Calculations on the ligand transfer F* + BCl3 → Cl* + BFCl2, which hands Cl to a top Al atom (originally bonded to 2 O and 2 F) on F-terminated α-Al2O3(0001) (10.2 F/nm²) (simulation cell with a 1.37 nm² cross-section parallel to the surface) with rev-vdW-DF2//r2SCAN+rVV10 (remark: not checked against measurements; the starting site has a lower form) yield an initial-state adsorption energy E_ads (negative values indicate binding) of -0.32 eV, an E_rxn, isolated reactants to isolated products of -0.35 eV, an energy change from the separated reactants to the products as adsorbed, desorption not included of -0.54 eV and a desorption energy of the product molecule of 0.19 eV.
With rev-vdW-DF2, we obtain for the transition state of fluorine in-diffusion at the (100) surface of iridium (1.7 F/nm², most stable surface site ↔ most stable subsurface site at 2.15–4.3 Å depth) (remark: the real surface reconstructs, unlike this one; the saddle leads to a state with a displaced host atom) a F–Ir NN distance of 2.14 Å.
Calculations on Br atom transfer from adsorbed SiBr3I to the Si-terminated Mo5Si3(110) surface, leaving SiBr2I* with harmonic transition-state theory on RPBE//rev-vdW-DF2 (remark: DFT didn't follow the whole path; the reactant is unbound in this method, so this means little) yield a lg(k_fwd/s⁻¹) at 200 °C of 10.5, a lg(k_fwd/s⁻¹) at 300 °C of 10.9 and a lg(k_fwd/s⁻¹) at 400 °C of 11.1.
With ωB97M-V//ωB97X-D3(BJ), we obtain for gaseous NbF5(thf) (name: pentafluoro(tetrahydrofuran)niobium) an E⁺(R_cation) − E⁺(R_neutral) for a cation made of weakly interacting fragments of -0.98 eV and a ΔE_relax (anion, neutral geometry → anion geometry) of -0.83 eV.
With r2SCAN with HSE06 band edges, we obtain for Rh on Ti's site in cubic SrTiO3 (Pm-3m) (in the growth that favours it most, with chemical potentials relative to the elements of -0.58 eV for Rh and -8.49 eV for Ti) (remark: not checked against measurements) an energy of formation for net charge +2 with the electron chemical potential at the VBM of -2.07 eV, an energy of formation for net charge +1 with the electron chemical potential at the VBM of -1.17 eV, an energy of formation for net charge 0 with the electron chemical potential at the VBM of 0.03 eV, an energy of formation for net charge -1 with the electron chemical potential at the VBM of 1.47 eV and a formation energy (E_F = E_g/2) of -0.20 eV.
With PBE0-D3(BJ)//ωB97X-D3(BJ), we obtain for the gas-phase insertion pathway from SiH3N(CH3)2 + SiHCl to CH3N(CH3)SiH2SiH2Cl (remark: the same calculation in ωB97M-V missed its lab check on activation energies) a ΔH‡ (298 K, singlet path, vs. separated reactants) of -53.6 kJ/mol.
With PBEsol on HSE06 geometries, we obtain for Bi on La's site in hexagonal La2O3 (P-3m1) (charge +1, spin 1/2, about C3v symmetry, nucleus: La with 7 O at 2.35 to 2.71 Å, 2.48 Å from the atom with the most spin, mean of 6 alike) (remark: this charge is never the stable one) a ∫(ρ↑ − ρ↓) dV over the atom's Voronoi cell of 0.002 electrons.
Calculations on gaseous GeI2 (name: diiodogermylene) with binary-encounter-Bethe (BEB) theory on G0W0 levels//ωB97X-D3(BJ) (remark: not checked against measurements) yield a total electron-impact ionization cross section at 70 eV of 14.9 Å², a total electron-impact ionization cross section at 100 eV of 13.4 Å², a total electron-impact ionization cross section at 200 eV of 9.52 Å², a total electron-impact ionization cross section at 500 eV of 5.12 Å² and a total electron-impact ionization cross section at 1000 eV of 3.00 Å².
With r2SCAN+rVV10, we obtain for the etch step *Al + *OH + HI(g) → *Al-I + H2O(g) (HI turning OH into H2O) on OH/H2O-terminated AlN(0001) (3:1 ratio, all topmost Al sites occupied) (computational cell spanning 1.00 nm² in the surface plane) (remark: one edge is a state of the slab's back; other bonds change too; the polar slab has an unscreened field; the surface is metastable, as it has a lower form) an E_HOMO of the reacted slab (E_vac = 0, any gas product removed) of -6.42 eV and a lowest unoccupied orbital energy ε_LUMO of the slab relative to E_vac (post-step, any volatile product removed) of -3.72 eV.
Calculations on the transition state of the gas-phase oxidative addition Mo(EtCp)2 + CH3CH2I → Mo(C2H5)(EtCp)2I (singlet PES) with ωB97X-D3(BJ) yield an imaginary frequency ν‡ (absolute value) of 370 1/cm, a bond length d_Mo–H of the additional bond between the two reacting species of 1.77 Å, a Mayer bond index of the additional Mo–H bond joining the two reactants of 0.34 and a Hirshfeld fragment charge (first reactant) of 0.20 e.
Calculations on an In atom (bonded to 6 O; to 5 O without the defect; 3.19 Å from the defect) at an O vacancy holding one H (charge +1; as H on metal; the missing O was bonded to 3 Ga; nearest metals Ga at 1.7 Å, Ga at 1.9 Å, Ga at 2.2 Å, In at 3.2 Å and Ga at 3.7 Å) in a-In-Ga-O (cation ratio In:Ga = 1:2) with r2SCAN (remark: not checked against measurements; a learned potential made the glass; includes a lasting rearrangement of the glass; without the cell's charged background, about 0.2 eV higher per unit of positive charge; with the core hole its sign may differ) yield a ΔE_B(In 1s, initial state) with respect to the pristine-film In average of 0.22 eV and a ΔE_B(In 1s, initial state) with respect to the same site in the defect-free cell of -0.03 eV.
Calculations on the reaction cyclo[C(CH3)(NCH3)N(CH3)SiH]* → SiHN(C(CH3)(NCH3))(CH3)* on Ni/Si-terminated NiSi(010) (axes b < a < c) with harmonic transition-state theory on RPBE//rev-vdW-DF2 yield a lg(k_fwd/s⁻¹) at 200 °C of 11.7, a lg(k_fwd/s⁻¹) at 300 °C of 11.9, a lg(k_fwd/s⁻¹) at 400 °C of 12.0 and a log₁₀ of the backward rate constant k_b (s⁻¹) at 300 °C of 8.2.